HfSe3 (P21/m, #11), biaxially strained by -1.5% in the (001) plane, cell otherwise fixed by r²SCAN+D3(BJ) => mean distance to the nearest neighbour 2.528 Å, shortest distance from Hf to its first shell of neighbours 2.699 Å, longest distance from Hf to its first shell of neighbours 2.838 Å
GeO4Ti (Cc, #9), biaxially strained by +2% in the (100) plane, cell otherwise fixed by r2SCAN => mean distance to the nearest neighbour 1.747 Å, shortest distance from O to its first shell of neighbours 1.734 Å, longest distance from O to its first shell of neighbours 1.805 Å
AlIn2N4Y (Pm, #6), lattice fixed to that of YGa2AlN4 by r2SCAN => mean distance to the nearest neighbour 1.945 Å, mean distance from the In site to its 4 nearest neighbours 2.058 Å
Sn2OFBr (Cmme), +5.4% shear strain between [010] and [001] by r2SCAN => mean distance to the nearest neighbour 2.404 Å, shortest distance from Sn to its first shell of neighbours 2.236 Å, longest distance from Sn to its first shell of neighbours 2.650 Å
AlAsInP (Pmm2, #25), lattice fixed to that of InGaPAs by r2SCAN => mean distance to the nearest neighbour 2.480 Å, mean distance from the Al site to its 4 nearest neighbours 2.424 Å
body-centered cubic Nb, biaxially strained by +2% in the (001) plane, cell otherwise fixed by r2SCAN => mean distance to the nearest neighbour 2.898 Å, shortest distance from Nb to its first shell of neighbours 2.898 Å, longest distance from Nb to its first shell of neighbours 2.898 Å
AuSr2 (Pnnm, #58), biaxially strained by +2.4% in the (010) plane, cell otherwise fixed by r2SCAN => mean distance to the nearest neighbour 3.162 Å, shortest distance from Sr to its first shell of neighbours 3.162 Å, longest distance from Sr to its first shell of neighbours 3.178 Å
RuTa (P4/nmm, #129), lattice fixed to that of VRu by r2SCAN => mean distance to the nearest neighbour 2.505 Å, mean distance from the Ta site to its 8 nearest neighbours 2.600 Å
MgSe2Zn (P-4m2, #115), applied [100]–[001] shear of +0.75% by r2SCAN => mean distance to the nearest neighbour 2.491 Å, shortest distance from Se to its first shell of neighbours 2.470 Å, longest distance from Se to its first shell of neighbours 2.557 Å
CaGe2O5 (P-1, #2), biaxially strained by +2% in the (100) plane, cell otherwise fixed by HSE06 => mean distance to the nearest neighbour 1.852 Å, shortest distance from Ge to its first shell of neighbours 1.759 Å, longest distance from Ge to its first shell of neighbours 1.963 Å
L12 NbRu3 (Pm-3m, #221), +2% uniaxial deformation along [001], cell otherwise fixed by r2SCAN => mean distance to the nearest neighbour 2.738 Å, shortest distance from Ru to its first shell of neighbours 2.738 Å, longest distance from Ru to its first shell of neighbours 2.765 Å
Sr2SH2 (I4/mmm), on the lattice of Ba2SH2 by HSE06 => mean distance to the nearest neighbour 2.737 Å, mean distance from the Sr site to its 4 nearest neighbours 2.563 Å
Ga2S2Te (I41md), +1.5% biaxial strain in the (110) plane, other dimensions held by r2SCAN => mean distance to the nearest neighbour 2.361 Å, shortest distance from Te to its first shell of neighbours 2.566 Å, longest distance from Te to its first shell of neighbours 2.566 Å
AsBaGaRh2 (I4mm, #107), biaxially strained by +1% in the (100) plane, cell otherwise fixed by r2SCAN => mean distance to the nearest neighbour 2.637 Å, shortest distance from Rh to its first shell of neighbours 2.423 Å, longest distance from Rh to its first shell of neighbours 2.465 Å
PbSeTeZn (R3m, #160), lattice fixed to that of HgZnSeTe by r2SCAN => mean distance to the nearest neighbour 2.591 Å, mean distance from the Pb site to its 4 nearest neighbours 2.810 Å
Ge3Sn (P-4m2, #115), applied [110]–[001] shear of +2.25% by r2SCAN => mean distance to the nearest neighbour 2.521 Å, shortest distance from Sn to its first shell of neighbours 2.612 Å, longest distance from Sn to its first shell of neighbours 2.629 Å
CsCl-type FH4N, applied [110]–[001] shear of +3% by HSE06 => mean distance to the nearest neighbour 1.154 Å, shortest distance from N to its first shell of neighbours 1.031 Å, longest distance from N to its first shell of neighbours 1.038 Å
MnNi4Pt (Cmmm, #65), +1.5% uniaxial deformation along [100], cell otherwise fixed by r2SCAN => mean distance to the nearest neighbour 2.504 Å, shortest distance from Pt to its first shell of neighbours 2.599 Å, longest distance from Pt to its first shell of neighbours 2.630 Å
O4RbSe (P-1, #2), lattice fixed to that of KSeO4 by PBEsol => mean distance to the nearest neighbour 1.777 Å, mean distance from the Rb site to its 6 nearest neighbours 2.789 Å
Ca2Nb2O7 (Cmc21, #36), lattice fixed to that of Sr2Nb2O7 by HSE06 => mean distance to the nearest neighbour 1.992 Å, mean distance from the Ca site to its first shell of neighbours 2.716 Å
B20 GeRu, -3% uniaxial deformation along [001], cell otherwise fixed by r2SCAN => mean distance to the nearest neighbour 2.436 Å, shortest distance from Ge to its first shell of neighbours 2.436 Å, longest distance from Ge to its first shell of neighbours 3.021 Å
C3GeSi2 (Cm, #8), biaxially strained by +2% in the (001) plane, cell otherwise fixed by PBEsol => mean distance to the nearest neighbour 1.785 Å, shortest distance from Si to its first shell of neighbours 1.938 Å, longest distance from Si to its first shell of neighbours 1.964 Å
Cl4SeTe3Zr2 (Cm, #8), applied [100]–[010] shear of +1.5% by HSE06 => mean distance to the nearest neighbour 2.566 Å, shortest distance from Se to its first shell of neighbours 2.501 Å, longest distance from Se to its first shell of neighbours 3.124 Å
BSe (R3m, #160), lattice fixed to that of BS by r²SCAN+rVV10 => mean distance to the nearest neighbour 1.845 Å, mean distance from the Se site to its 3 nearest neighbours 2.001 Å